[PET-MAD-S 1.6 (machine-learned potential)] H₄PbNCl₃ (R3, no. 146): elastic stiffness coefficient c44 = 7.76 GPa, ν_VRH = 0.392, polycrystalline longitudinal sound velocity = 3.292 km/s, transverse wave speed c_T in a polycrystalline solid = 1.390 km/s, elastic-constant Debye temperature T_D = 173.5 K
[PBEsol+D3(BJ)] RbIF₂ (P6₃/mmc, no. 194): elastic stiffness coefficient c44 = -2.70 GPa
[GGA-PBEsol] AuPbAs (R3m): elastic stiffness coefficient c44 = 4.64 GPa, ν_VRH = 0.349
[MACE-MPA-0 (machine-learned potential)] Sn₂PtBa (R3̄m, no. 166): elastic stiffness coefficient c44 = 26.58 GPa, ν_VRH = 0.315, polycrystalline longitudinal sound velocity = 3.091 km/s, transverse wave speed c_T in a polycrystalline solid = 1.605 km/s, elastic-constant Debye temperature T_D = 174.3 K